Ba4FeNbO8 (P2_1/c, no. 14); r2SCAN+U; gain of a spin spiral over the lowest collinear order: 0.0 meV per magnetic atom; angle from collinear of the spiral's nearest spins that turn: 0.00 °; twist of the spin spiral: 0 ° per nm
Cu3O10Re2 (R-3m, no. 166); r2SCAN+U; gain of a spin spiral over the lowest collinear order: 0.0 meV per magnetic atom; twist of the spin spiral: 0 ° per nm; angle from collinear of the spiral's nearest spins that turn: 0.00 °
Mn3CoIr4 (P63/mmc); r²SCAN; gain of a spin spiral over the lowest collinear order: 0.0 meV per magnetic atom; twist of the spin spiral: 0 ° per nm; angle from collinear of the spiral's nearest spins that turn: 0.00 °
Ca2LiMn2P3 (P6_3/mmc, no. 194); r²SCAN; gain of a spin spiral over the lowest collinear order: 9.8 meV per magnetic atom; period of the spin spiral: 14 Å; angle from collinear of the spiral's nearest spins that turn: 52 °; twist of the spin spiral: 251 ° per nm
CaMgO4V2 (R-3m, no. 166); r2SCAN+U; gain of a spin spiral over the lowest collinear order: 6.9 meV per magnetic atom; twist of the spin spiral: 384 ° per nm; period of the spin spiral: 9 Å; angle from collinear of the spiral's nearest spins that turn: 60 °
CrFe3O6 (Cm, no. 8); r2SCAN+U; gain of a spin spiral over the lowest collinear order: 8.5 meV per magnetic atom; twist of the spin spiral: 311 ° per nm; period of the spin spiral: 12 Å
CuFeGaGeO6 (Cm); r2SCAN+U+rVV10; gain of a spin spiral over the lowest collinear order: 5.0 meV per magnetic atom; twist of the spin spiral: 453 ° per nm; period of the spin spiral: 8 Å; angle from collinear of the spiral's nearest spins that turn: 44 °
AlCo2Ga (P4/mmm, no. 123); r²SCAN; gain of a spin spiral over the lowest collinear order: 0.0 meV per magnetic atom; angle from collinear of the spiral's nearest spins that turn: 0.00 °; twist of the spin spiral: 0 ° per nm
Fe6GaIn7O21 (P6_3/m, no. 176); r2SCAN+U; gain of a spin spiral over the lowest collinear order: 4.3 meV per magnetic atom; twist of the spin spiral: 272 ° per nm; period of the spin spiral: 13 Å; angle from collinear of the spiral's nearest spins that turn: 89 °
copper germanate (P2_1/c, no. 14); r2SCAN+U; gain of a spin spiral over the lowest collinear order: 0.0 meV per magnetic atom; share of a twist's cost that competing couplings take away: 45 %; angle from collinear of the spiral's nearest spins that turn: 0.00 °; twist of the spin spiral: 0 ° per nm
C6Ca3FeMg2O18 (P-1, no. 2); r2SCAN+U; gain of a spin spiral over the lowest collinear order: 0.0 meV per magnetic atom; angle from collinear of the spiral's nearest spins that turn: 0.00 °; twist of the spin spiral: 0 ° per nm
AgAuF5 (C2, no. 5); r2SCAN+rVV10; gain of a spin spiral over the lowest collinear order: 0.0 meV per magnetic atom; twist of the spin spiral: 0 ° per nm; angle from collinear of the spiral's nearest spins that turn: 0.00 °
CuMgO2 (C2/m, no. 12); r2SCAN+U; gain of a spin spiral over the lowest collinear order: 0.2 meV per magnetic atom
Fe2TiO5 (C2/m); r2SCAN+U; gain of a spin spiral over the lowest collinear order: 8.7 meV per magnetic atom; twist of the spin spiral: 425 ° per nm; period of the spin spiral: 8 Å; angle from collinear of the spiral's nearest spins that turn: 51 °
MgW3O8 (P2/m); r2SCAN+U; gain of a spin spiral over the lowest collinear order: 0.0 meV per magnetic atom; twist of the spin spiral: 0 ° per nm; angle from collinear of the spiral's nearest spins that turn: 0.00 °; share of a twist's cost that competing couplings take away: 50 %
CoMnO4Zn2 (Pm, no. 6); r2SCAN+U; gain of a spin spiral over the lowest collinear order: 1.8 meV per magnetic atom; twist of the spin spiral: 449 ° per nm; period of the spin spiral: 8 Å; angle from collinear of the spiral's nearest spins that turn: 73 °
distrontium cuprate (Immm, no. 71); r2SCAN+U; gain of a spin spiral over the lowest collinear order: 0.0 meV per magnetic atom; share of a twist's cost that competing couplings take away: 30 %; angle from collinear of the spiral's nearest spins that turn: 0.00 °; twist of the spin spiral: 0 ° per nm
Ba4CeIr2O12 (R-3m, no. 166); r²SCAN; gain of a spin spiral over the lowest collinear order: 0.3 meV per magnetic atom
Ir8Mn (I4/mmm, no. 139); r²SCAN; gain of a spin spiral over the lowest collinear order: 0.0 meV per magnetic atom; share of a twist's cost that competing couplings take away: 0.00 %; angle from collinear of the spiral's nearest spins that turn: 0.00 °; twist of the spin spiral: 0 ° per nm
CuLuMn2O4 (P-3m1, no. 164); r2SCAN+U; gain of a spin spiral over the lowest collinear order: 7.5 meV per magnetic atom; twist of the spin spiral: 723 ° per nm; period of the spin spiral: 5 Å; angle from collinear of the spiral's nearest spins that turn: 60 °
CuFeO4Zn2 (P-3m1, no. 164); r²SCAN; gain of a spin spiral over the lowest collinear order: 2.1 meV per magnetic atom; twist of the spin spiral: 765 ° per nm; period of the spin spiral: 5 Å; angle from collinear of the spiral's nearest spins that turn: 60 °
FeSc4SbO10 (Pm); r2SCAN+U; gain of a spin spiral over the lowest collinear order: 4.1 meV per magnetic atom; twist of the spin spiral: 241 ° per nm; period of the spin spiral: 15 Å; angle from collinear of the spiral's nearest spins that turn: 42 °
FeMg14O16Zn (Pmmm, no. 47); r2SCAN+U; gain of a spin spiral over the lowest collinear order: 0.0 meV per magnetic atom; share of a twist's cost that competing couplings take away: 0.00 %; angle from collinear of the spiral's nearest spins that turn: 0.00 °; twist of the spin spiral: 0 ° per nm
BaMnF6 (R-3m); r2SCAN+U; gain of a spin spiral over the lowest collinear order: 0.0 meV per magnetic atom; angle from collinear of the spiral's nearest spins that turn: 0.00 °; twist of the spin spiral: 0 ° per nm